r2SCAN meta-GGA predicts that a (100) slab of orthorhombic NbCuGaAl in Pmmm, No. 47 has a surface energy of 1.93 J/m².
r2SCAN meta-GGA predicts that tetragonal CeV₄O₁₂ in P4/nbm, No. 125 has a density of 3.27 g/cm³, an energy above competing phases of 15 meV/atom and a cohesive energy of 6.04 eV/atom.
r2SCAN meta-GGA predicts that monoclinic BaYAlTiO₆ in Cm, No. 8 has a bulk modulus of 178 GPa.
r2SCAN with the gap of HSE06, with independent particles gives r-boron nitride a film's extinction coefficient k at 193 nm of 0.85 and a film's refractive index n at 193 nm of 2.95.
r2SCAN meta-GGA gives a (010) slab of ε-Ag₃Sn in Pmmn, No. 59 a work function of 4.26 eV.
AMSET without the carriers' screening of phonons (r2SCAN's bands fitted to HSE06's, with spin-orbit coupling) gives trigonal RbNaSn₂Sb₂ in P3m1, No. 156 (temperature: 600, bands: hse06, carriers: electrons, doping: 19) a mobility of electrons at 600 K by AMSET of 107 cm²/(V s), a mobility of electrons at 600 K by AMSET along the second-best axis of 132 cm²/(V s), a share of polar phonons in the pure crystal's scattering of electrons at 600 K of 88 %, a rate at which polar phonons scatter electrons in the pure crystal at 600 K of 54.9 per ps, a mobility with 10¹⁹ electrons per cm³ at 600 K by AMSET of 91 cm²/(V s) and a conductivity with 10¹⁹ electrons per cm³ at 600 K by AMSET of 147 S/cm.
r2SCAN+U gives monoclinic MgThV₂O₈ in P2₁, No. 4 a formation energy of -2.95 eV per atom.
r2SCAN meta-GGA gives B2 ScRh a theoretical band gap of 0.00 eV. Measurements on it find a band gap of 0 eV (CsCl type, a metal, no gap).